DFT results

According to self-consistent phonons (a learned potential corrected by PBEsol, on DFT's structure as the potential relaxed it when warm), LaRhGe (I41md) (temperature: 300) has a minimum static SCPH frequency in the superlattice at 300 K with a PBEsol-corrected potential of 16 cm⁻¹, a lowest static phonon frequency among modes that double the unit cell at 300 K from SCPH using a potential corrected to PBEsol of 26 cm⁻¹, a static frequency of the lowest zone-center optical phonon at 300 K (SCPH, PBEsol-corrected potential) of 39 cm⁻¹, a degree of anharmonicity at 300 K from SCPH with a PBEsol-corrected machine-learning potential of 0.28, an atomic volume at 300 K from SCPH with a PBEsol-corrected machine-learning potential of 22.06 A^3/atom and a lattice vibrational contribution to the free energy at 300 K within SCPH on a PBEsol-corrected potential of -52.6 meV/atom.